Simulation summary

Crystal	Case	Theory	Remark	Energy relative to the P adatom [eV]
P at a subsurface interstitial site of Ir(100)	P in its lowest-energy position at depths up to 2.15 Å, 1.7 atoms nm⁻²	BEEF-vdW on rescaled rev-vdW-DF2 geometries	the same calculation in rev-vdW-DF2 missed its lab check on pure metals; the real surface reconstructs, unlike this one; a host atom moved far off its site; reference state: not fully relaxed	2.83